Computed values

PBEsol+DMFT gives a (110)-oriented film of Mg2Sc2MnS6 (~10 Å thick, indexed on the ordered crystal's axes, outermost S replaced by O) a computed band gap of 1.68 eV.
DFT (LDA) gives a sheet of W2Mo3S9Se (space group Cm) (1 layer) a computed band gap of 1.71 eV.
DFT-HSE06 gives a BaMg(1 1 0) slab (space group P4/mmm) (12.2 Å thick film) a computed band gap of 0.00 eV.
DFT-PBEsol predicts that a (11-20)-oriented film of In2AuCoSb2 (~9 Å thick, indexed on the ordered crystal's axes, outermost In replaced by Ga) has a computed band gap of 0.00 eV.